reaction Al(Me-amd)I2* → Al(Me-amd)I* + I* on Al-terminated θ-CuAl2(001), Me-amd: N,N'-dimethylacetamidinate by rev-vdW-DF2 → length of the breaking Al-I bond in the transition state 4.11 angstrom, imaginary frequency of the transition state (magnitude, rigid slab) 12 cm-1, Bader charge on the adsorbate in the transition state (net) -1.81 e, ZPE correction to E$_a$,fwd 0.00 eV
bixbyite In2O3 (space group Ia-3), F on O's site next to Mg on In's site, charge +1, spin 1/2, on the In site with 6 O at a mean 2.18 Å, about C1 symmetry, nucleus: In with 6 O at 2.14 to 2.19 Å, 2.19 Å from the atom with the most spin by HSE (remark: the isotropic part lacks core polarization) → A(¹¹⁵In) principal value (smallest in magnitude) -122 MHz, intermediate-magnitude principal value of the ¹¹⁵In hyperfine tensor -124 MHz, ¹¹⁵In hyperfine A-tensor eigenvalue with the largest absolute value -133 MHz
amorphous Al$_2$O$_3$ surface at a coverage of 7.2 OH per nm², N atom (bonded to 2 C and Si, and to Al of the surface) of intact adsorbed SiMe3(NMe2), 0.90 nm⁻² coverage by r²SCAN on r²SCAN+rVV10 geometries (remark: one small patch, and a learned potential made the glass; the surface is metastable, as it has a lower form) → net Bader charge of the nitrogen atom in the ground state -1.53 e, Bader atomic charge q(N) in the core-hole final state, hole charge counted -1.33 e, number of electrons gained by the adsorbate on core-hole formation from Bader analysis, which overestimates the charge transfer 0.12
gaseous ZnMe(nPr), name: methyl(propyl)zinc by r²SCAN-D4//ωB97X-D3(BJ) (remark: not checked against measurements) → first adiabatic ionization energy 8.12 eV
gas-phase dissociative electron attachment e⁻ + NbEtF4 → NbEtF3 + F⁻ by ωB97M-V//ωB97X-D3(BJ) (remark: not checked against measurements) → thermodynamic threshold (T = 0 K) 1.98 eV
Ru(0001) with one hcp-bound O atom per four top-layer Ru atoms (2×2 periodicity), Cl atom (in Cl4Si2; bonded to Si, and to Ru of the surface; Cl-Si 2.21 Å, Cl-surface Ru 2.53 Å) of reacted Si2Cl6 (split into Cl4Si2 (on O and Ru) and 2 × Cl (on Ru)), 0.99 nm⁻² coverage by RPBE ΔSCF on r²SCAN+rVV10 geometries (remark: not checked against measurements; other products may be lower) → Cl 2p3/2 BE shift (after adding the work function of the surface without adsorbates, reference: Cl attached to Si in Si$_2$Cl$_6$ vapor) -2.44 eV
amorphous WO3 with 4.1 OH per nm² (a model of tungsten's native oxide), HfCl4 adsorbed on a full inhibitor layer of (dimethylamino)trimethylsilane (bound by SiMe3(NMe2) + H* → SiC3H9* + C2H7N; 2.7 per nm²), 1.46 nm² cell, gas at 10 Pa by transition-state theory on r²SCAN+rVV10 (remark: not checked against measurements; one patch of a glass that a learned potential made; with estimated vibrations) → log10 of the fractional coverage of physisorbed or chemisorbed intact molecules in equilibrium with the gas at 250 °C, not counting reactions -9.5
gaseous Zn(iBu), name: isobutylzinc by CCSD(T)//ωB97X-D3(BJ) (remark: not checked against measurements) → vertical ionization energy 6.90 eV, first adiabatic ionization energy 6.73 eV, electron affinity (vertical) 0.74 eV, adiabatic electron affinity (AEA) 0.82 eV, vertical detachment energy of the anion 0.93 eV
(01$\bar{1}$2) GaF$_3$ at the fivefold site, top Ga atom (originally bonded to 5 F) carrying 2 I (the surface has 2 F fewer), 2.01 nm² surface cell by r²SCAN+rVV10 (remark: a state may be metastable) → net Bader charge on the Ga atom 1.93 e, Σq_Bader over the ligands -0.55 e, Ga atom outward displacement 0.28 angstrom, minimum Ga-surface bond length 1.87 angstrom, remaining surface coordination of the Ga atom, ligands excluded 4
the gas-phase dissociative ionization e⁻ + GaMe2(OSiH3) → GaMe(OSiH3)⁺ + CH3 + 2 e⁻ by r²SCAN-D4//ωB97X-D3(BJ) (remark: not checked against measurements) → thermodynamic threshold (T = 0 K) 9.70 eV
hydroxyl-covered monoclinic ZrO$_2$($\bar{1}$11) with a bridging OH density of 4.5 × 10¹⁴ cm⁻², C atom (in C9H17N2Zr; bonded to H, 2 C and Zr; one of 5 alike) of the adsorbed product of the step O-H* + ZrCp(NMe2)3 → O-Zr(C5H5)(NMe2)2* + HNMe2, 0.75 nm⁻² coverage by PBEsol ΔSCF on r²SCAN+rVV10 geometries (remark: not checked against measurements; the product may have lower forms) → core-level C 1s binding-energy shift (relative to C bonded to H, 2 C and Zr in gaseous ZrCp(NMe2)3) -0.62 eV
WSi2, (530) surface, C11b structure, unreconstructed, vicinal to (110) by GGA-PBEsol (remark: not checked against measurements) → surface energy σ 2.7 J/m^2